DFT results

Heusler ZrCo2Sn (Fm-3m) by PBEsol => DOS near E_F (about ±0.2 eV) 0.327 states/eV per atom, mean carrier speed at the Fermi energy 3.410 10⁵ m/s, max. atomic spin moment m_s 1.045 μB
TiSnSe2Te2 (Pm), sheet, 2 layers by r2SCAN+D3(BJ) => DOS near E_F (about ±0.2 eV) 0.196 states/eV per atom
L10 PtPd(101) surface, thickness t = 6.8 Å by PBEsol => DOS near E_F (about ±0.2 eV) 2.170 states/eV per atom
Bi3Se4 (R-3m) by r2SCAN+rVV10 => DOS near E_F (about ±0.2 eV) 0.375 states/eV per atom
SnZrS2Se2 (Cm), ultrathin sheet, 1 layer thick by PBE+D3(BJ) => DOS near E_F (about ±0.2 eV) 0.145 states/eV per atom
Ta2HfV2C5(010) surface (Imm2), thickness t = 6.6 Å by PBE => DOS near E_F (about ±0.2 eV) 0.414 states/eV per atom
Ni6Co(100) surface (C2/m), thickness t = 5.0 Å by r2SCAN => DOS near E_F (about ±0.2 eV) 1.154 states/eV per atom, near-E_F spin polarization -70.92 %, max. atomic spin moment m_s 1.915 μB
Ni2Fe3, (110) surface slab, parent-cubic {321} orientation, thickness of about 8 Å, with replacement of the outermost iron by ruthenium by PBEsol => DOS near E_F (about ±0.2 eV) 1.094 states/eV per atom, near-E_F spin polarization -30.95 %, max. atomic spin moment m_s 2.695 μB
hcp Mn(0001) surface (P63/mmc), thickness t = 8.0 Å by LDA (remark: doubtful) => DOS near E_F (about ±0.2 eV) 0.957 states/eV per atom
Al2CoRh (P4/mmm) by PBE => DOS near E_F (about ±0.2 eV) 0.339 states/eV per atom, mean carrier speed at the Fermi energy 3.714 10⁵ m/s, near-E_F spin polarization 30.92 %, VRH shear modulus G 107.3 GPa, VRH Young's modulus 269.8 GPa, c11 296.8 GPa
PdPtGeSi(100) surface (Pmn21), thickness t = 7.2 Å by WC => DOS near E_F (about ±0.2 eV) 0.389 states/eV per atom
Sb2Te3(100) surface (Immm), thickness t = 8.6 Å by r2SCAN (remark: doubtful: the cells may differ in a second way, such as a distortion that only some of them made, so their differences needn't come from the stated change) => DOS near E_F (about ±0.2 eV) 0.401 states/eV per atom
hcp Cu (P63/mmc) by r2SCAN => DOS near E_F (about ±0.2 eV) 0.311 states/eV per atom, mean carrier speed at the Fermi energy 10.04 10⁵ m/s
Ba2LiOsO6 (Fm-3m), (110) surface, 8.6 Å film by PBEsol => DOS near E_F (about ±0.2 eV) 0.482 states/eV per atom
NiAsSe(001) surface (P213), thickness t = 8.8 Å by PBE => DOS near E_F (about ±0.2 eV) 0.494 states/eV per atom
GeSiCSn (P3m1) by PBE+D3(BJ) => DOS near E_F (about ±0.2 eV) 0.053 states/eV per atom
AlCoAg (I4mm) by PBE => DOS near E_F (about ±0.2 eV) 0.491 states/eV per atom, mean carrier speed at the Fermi energy 4.173 10⁵ m/s
TiCu (P4/mmm), (110) surface, 7.4 Å film by LDA => DOS near E_F (about ±0.2 eV) 1.521 states/eV per atom
NiPdGe2(010) surface (P21/m), thickness t = 5.2 Å by PBE (remark: doubtful) => DOS near E_F (about ±0.2 eV) 0.406 states/eV per atom
Cu2LaGe2(100) surface (I4/mmm), thickness t = 6.3 Å by PBE => DOS near E_F (about ±0.2 eV) 0.547 states/eV per atom
rock-salt ScSb(001) surface, thickness t = 8.8 Å by PBEsol => DOS near E_F (about ±0.2 eV) 0.195 states/eV per atom
TaTiGe2Si2 (F222) by PBEsol => DOS near E_F (about ±0.2 eV) 0.281 states/eV per atom
VTiO4(010) surface (Cmmm), thickness t = 9.8 Å by PBEsol => DOS near E_F (about ±0.2 eV) 0.347 states/eV per atom, near-E_F spin polarization 99.14 %, max. atomic spin moment m_s 0.994 μB
PtNi, (100) surface slab, parent-cubic {111} orientation, thickness of about 9 Å, with replacement of the outermost platinum by copper by LDA => DOS near E_F (about ±0.2 eV) 1.533 states/eV per atom, near-E_F spin polarization -56.16 %, max. atomic spin moment m_s 0.620 μB
CaF2-type CoSi2 by PBE => DOS near E_F (about ±0.2 eV) 0.341 states/eV per atom, mean carrier speed at the Fermi energy 7.435 10⁵ m/s
In3Ag2(10-10) surface (P-3m1), thickness t = 4.1 Å by PBE => DOS near E_F (about ±0.2 eV) 0.580 states/eV per atom
1T-Nb2CS2 (P-3m1), ultrathin sheet, 2-layer-thick film by optB88-vdW => DOS near E_F (about ±0.2 eV) 0.267 states/eV per atom
NbW2Si6 (C2/m), (100) surface, 4.0 Å film by PBE => DOS near E_F (about ±0.2 eV) 0.940 states/eV per atom
AlAg (I41/amd) by PBE => DOS near E_F (about ±0.2 eV) 0.353 states/eV per atom, mean carrier speed at the Fermi energy 10.38 10⁵ m/s
HfTa2NbO8 (Imm2), (010) surface, 3.5 Å film by PBE => DOS near E_F (about ±0.2 eV) 0.398 states/eV per atom
InAg (P-6m2) by PBEsol => DOS near E_F (about ±0.2 eV) 0.281 states/eV per atom, mean carrier speed at the Fermi energy 11.25 10⁵ m/s
beta-AlCo by PBE => DOS near E_F (about ±0.2 eV) 0.429 states/eV per atom